HISS predicts that a neutral V-on-W antisite in V3W (P4/mmm) (32-atom cell) has a density of states N(E) averaged over approximately EF ± 0.4 eV of 1.022 states/eV per atom.
PBEsol gives Ni₃AuPb₆ intermetallic (No. 12) a density of states N(E) averaged over approximately EF ± 0.4 eV of 0.500 states/eV per atom.